Simulation summary

According to vdW-DF2, an atomically thin sheet of Sn$_{2}$PtSe$_{6}$ (tin platinum selenide) (P$\bar{3}$1m) (2-layer slab) has an ionization energy of 6.22 eV.

At the HISS level, an atomically thin sheet of Mg$_{2}$Al$_{2}$S$_{2}$Se$_{3}$ shows an ionization energy of 5.62 eV.